Computed values

| Crystal | Space group | System | Functional | Remark | Result | measured |
|---|---|---|---|---|---|---|
| rutile SnO₂ | - | - | WC | - | CBM effective mass 0.18 m₀ | electron mass 0.3 m_e (density-of-states) |
| trigonal GaIn₃Se₄ | P3m1, #156 | -1.2% [11̄00] uniaxial strain | PBE+D3(BJ) | - | cell volume per atom 28.0 Å^3/atom | - |
| monoclinic VTiGeSi₃ | C2, #5 | - | SevenNet-l3i5 (machine-learned potential) | - | bulk modulus B 151 GPa | - |
| monoclinic NiPdSi₂ | P2₁/m, #11 | (001) in-plane biaxial strain of +4.5% | DFT (PBE) | - | a-axis length 5.663 angstrom; lattice constant b 3.567 angstrom; c 5.625 angstrom; crystal density 6.468 g/cm³; average distance from each atom to its closest neighbor 2.360 angstrom; minimum first-shell distance around Pd 2.458 angstrom | - |
| ZrTe₂ | - | two-dimensional crystal, under an in-plane biaxial strain of +3% | DFT (PBEsol) | - | strain energy Es 10.79 meV per atom; average in-plane stress (tensile positive) 1.427 N/m | - |
| Li3As | P63/mmc | - | DFT (PBE) | - | static k value 12.4 | - |
| orthorhombic Cu₂SeSO₈ | Amm2, #38 | (001) in-plane biaxial strain of -2% | DFT (PBE) | - | magnetization M 0.17 μ_B/atom | - |
| tetragonal NbScPb₂O₆ | P4/mmm, #123 | - | SevenNet-l3i5 (machine-learned potential) | without LO-TO splitting | highest-frequency Γ mode without LO–TO splitting 713 cm^-1 | - |